Simulation summary

Formula  Symmetry  System  Method  Surface energy [J/m2]
Au2I3Cl  P-1  (-111) surface  r2SCAN+rVV10  0.17